DFT results

Task: estimate the DFT (PBEsol) result for B3NP2 (space group Imm2).
Answer: longest N–neighbour distance in the first coordination sphere 1.726 Å

Task: estimate the DFT (PBE) result for Ga2B3N3P2 (space group Cm) (at 5 GPa).
Answer: longest N–neighbour distance in the first coordination sphere 1.821 Å and dilatation ΔV/V -2.667 %

Q: What does DFT (PBE) give for Nb3N5 (space group Cmcm)?
A: The longest N–neighbour distance in the first coordination sphere is 2.299 Å.

Q: What does DFT (PBEsol) give for InAl2N3 (space group Cc) (-0.75% biaxial strain in the (010) plane)?
A: The longest N–neighbour distance in the first coordination sphere is 2.163 Å and the strain perpendicular to the (010) plane is 0.541 %.

Q: What does DFT (PBE) give for YGaAlN3 (space group Cm) (-0.75% uniaxial strain along [001])?
A: The longest N–neighbour distance in the first coordination sphere is 2.011 Å and the average strain perpendicular to the loading direction is 0.213 %.

Q: What does r2SCAN meta-GGA give for Ti2V2CN (space group C2/m) (+1% biaxial strain in the (001) plane)?
A: The longest N–neighbour distance in the first coordination sphere is 2.079 Å and the strain perpendicular to the (001) plane is -0.595 %.

Q: What does DFT (PBE) give for Sc2InAlN4 (space group P2/m) (-3% biaxial strain in the (010) plane)?
A: The longest N–neighbour distance in the first coordination sphere is 2.267 Å and the strain perpendicular to the (010) plane is 1.749 %.

Q: What does DFT (PBE) give for ZrNb2N3 (space group Immm)?
A: The longest N–neighbour distance in the first coordination sphere is 2.305 Å.